Simulation summary

formula; system; functional; remark; result
amorphous Zr79Si21; -; r2SCAN meta-GGA; a learned potential made the glass; 300 K resistivity by the Kubo-Greenwood (KG) method 179 micro-ohm cm
amorphous Ta–O (28.6 at.% Ta and 71.4 at.% O); interstitial C, mean over sites; r2SCAN meta-GGA; "the same calculation in HSE06 failed its lab check; a learned potential made the glass"; "charge-state transition level (+4/+3) referenced to the VBM 3.19 eV; charge-state transition level (+3/+2) referenced to the VBM 1.22 eV; charge-state transition level (+2/+1) referenced to the VBM 3.13 eV; charge-state transition level (+1/0) referenced to the VBM 2.93 eV; charge-state transition level (0/-1) referenced to the VBM 3.00 eV; charge-state transition level (-1/-2) referenced to the VBM 3.00 eV"
amorphous In–O (40 at.% In and 60 at.% O); Eu at the In position; HSE06 hybrid DFT; "this method missed its lab check; a learned potential made the glass; only 3 of 6 sites gave a value"; site-to-site standard deviation of the vertical transition level (+1 → 0) relative to the valence band maximum 0.35 eV
amorphous Sn52In38Si10 oxide; -; r²SCAN+rVV10; a learned potential made the glass; "Born effective charge averaged over In atoms 3.37 e; Born effective charge averaged over O atoms -2.05 e; Born effective charge averaged over Si atoms 3.37 e; Born effective charge averaged over Sn atoms 4.05 e"